Calculated properties

When S on O's site in monoclinic HfO2 (P21/c) (charge +3, spin 1/2, on the O site with 3 Hf at a mean 2.08 Å, about C1 symmetry, nucleus: O with 1 S at 1.70 Å and 3 Hf at 2.21 to 2.33 Å, 1.7 Å from the atom with the most spin) is calculated with r2SCAN on HSE06 geometries (remark: this charge is never the stable one; in a test radical the isotropic part was over 25% off the all-electron value), the ¹⁷O A_iso is -31.2 MHz and the axial component of the ¹⁷O hyperfine tensor, (A∥ − A_iso)/2 is -25.0 MHz. We ran hybrid DFT (HSE06) on an Ir(Si) center in α-quartz SiO2 (charge 0, spin 3/2, about C1 symmetry, nucleus: O with 2 Si at 1.61 Å, 3.57 Å from the atom with the most spin) and found that its ¹⁷O A_iso is -1.74 MHz, its axial component of the ¹⁷O hyperfine tensor, (A∥ − A_iso)/2 is -0.39 MHz, its ¹⁷O quadrupole coupling constant is -5.66 MHz, its EFG asymmetry (Vxx − Vyy)/Vzz is 0.06, its net unpaired spin inside the atomic Voronoi polyhedron is 0.004 electrons and its s-projected spin magnetization within the atom's PAW sphere is 0.001 electrons. We ran PBEsol on HSE06 geometries on a P(O) center in α-Al2O3 (#167) (charge 0, spin 1/2, about C2 symmetry, nucleus: O with 4 Al at 1.86 to 2.03 Å, 2.73 Å from the atom with the most spin, mean of 2 alike) and found that its ¹⁷O A_iso is -8.10 MHz, its axial component of the ¹⁷O hyperfine tensor, (A∥ − A_iso)/2 is -4.44 MHz, its ¹⁷O quadrupole coupling constant is 3.01 MHz and its net unpaired spin inside the atomic Voronoi polyhedron is 0.029 electrons.